Computed values

BLYP gives the point defect C_O (6-fold site) in orthorhombic KNbO₃ (1 in every 18 substituted) a total spin magnetic moment of the cell of 2 μ_B. r2SCAN+rVV10 gives Cu substituting for Pd in Rb2PdCl4F2 (C2/m) (1 in 4) a total spin magnetic moment of the cell of 1 μ_B and a highest spin magnetic moment among all atomic sites of 0.618 μ_B. DFT (LDA) predicts that the point defect P_O (site 2 of 3) in C₄CaMg₃O₁₂ (R32, #155) (1 in every 24 substituted) has a total spin magnetic moment of the cell of 1 μ_B and a highest spin magnetic moment among all atomic sites of 0.355 μ_B. DFT (r2SCAN) predicts that a neutral Te-on-Zn antisite (next to 2 Se and 2 Te) in Zn4SSeTe2 (Pmm2) (32-atom cell) has a total spin magnetic moment of the cell of 2 μ_B and a highest spin magnetic moment among all atomic sites of 0.634 μ_B. hybrid DFT (HSE06) gives the point defect Co_Cu (site 6 of 6) in copper antimonide Cu₁₁Sb₃ (Pm, #6) (1 in every 22 substituted) (remark: doubtful) a total spin magnetic moment of the cell of 2.049 μ_B. r2SCAN-L predicts that the point defect Mo_Zn in zinc nitride ZnN₆ (C2, #5) (12.5% Mo substitution) has a total spin magnetic moment of the cell of 2 μ_B and a highest spin magnetic moment among all atomic sites of 1.597 μ_B. DFT (r2SCAN) predicts that the point defect Sb_Te (3-fold site) in BiO₄Te (P1, #1) (1 in every 8 substituted) has a total spin magnetic moment of the cell of 1 μ_B and a highest spin magnetic moment among all atomic sites of 0.148 μ_B. DFT (PBEsol) gives the neutral point defect Vac_Ge in Ge₂O₈SiSn (Cmmm, #65) (simulation box of 24 atoms) a total spin magnetic moment of the cell of 3.962 μ_B and a highest spin magnetic moment among all atomic sites of 0.486 μ_B.